Calculated properties

the reaction cyclo[C(CHCH)CH(O)CHCHCHCH]* → cyclo[C(CHC)CH(O)CHCHCHCH]* + H* on Ru(10-11) | RPBE//rev-vdW-DF2 (remark: not checked against measurements) | energy of reaction with all species adsorbed separately -0.42 eV
dissociation of MoO(acac)* into Mo(acac)* and O* on Mo(321), acac: acetylacetonate | rev-vdW-DF2 (remark: this method puts whole depositions too far uphill) | energy of reaction with all species adsorbed separately 0.38 eV